Formula, Symmetry, System, Theory, Remark, "Orbital magnetoresistance with the field perpendicular to the current (three-axis average, field × mean free path = 100 T nm) [%]", "Orbital magnetoresistance with the field perpendicular to the current (three-axis average, field × mean free path = 1000 T nm) [%]", "Orbital contribution to the longitudinal magnetoresistance at Bλ = 100 T nm, averaged over x, y and z [%]", "Orbital contribution to the longitudinal magnetoresistance at Bλ = 1000 T nm, averaged over x, y and z [%]"
YIrSi3, I4mm, r2SCAN structure, HSE06 + Boltzmann transport with a constant mean free path, not checked against measurements, 0.80, 27, 0.24, 8.3